DFT results

Fe4HfSi3 in P4/mmm, No. 123, -3% (001) biaxial strain by MS-PBEl (remark: doubtful: the average over energy may be far from the value at the Fermi level itself, and can even change the other way) → density of states within about 0.2 eV of the Fermi level 0.279 states/eV per atom
GaInPSb in I212121, No. 24 by GGA-PBEsol → calculated band gap 0.00 eV